DFT results

* tetragonal CsN3 (space group I4/mcm): DFT-r2SCAN degree of cancellation of the positive thermal expansivity contribution by negative-γ phonon modes at T = 300 K (r2SCAN meta-GGA) 2 %, minimum principal CTE α_min at 300 K (r2SCAN) 37.3 ppm/°C, largest principal value of the r²SCAN thermal expansion tensor at 300 K 51.3 ppm/°C
* AgInS2 (space group R-3m): DFT-r2SCAN degree of cancellation of the positive thermal expansivity contribution by negative-γ phonon modes at T = 300 K (r2SCAN meta-GGA) 0.00 %